| crystal | space group | functional | mh* (harmonic average over directions) [m0] |
|---|---|---|---|
| monoclinic NiPdSn₂S₆ | Cm, monoclinic | rev-vdW-DF2 | 2.235 |
| trigonal Mg₃Cd₃Se₂Te₄ | P3m1, trigonal | DFT-PBEsol | 0.288 |